| formula | system | functional | Ti-O Wiberg bond order (forming bond) |
|---|---|---|---|
| TS2 for the aqueous H2SO4 cleavage of the Ti-N bond in the Ti(OH)3-NHTi(OH)3 cluster modelling an oxidized Ti nitride surface | 3 further explicit waters, etchant at 1 mol/L, its parts already together, a path on which the metal first binds the new group; at this point: Ti-O forms | ωB97M-V/SMD//B3LYP-D4 | 0.11 |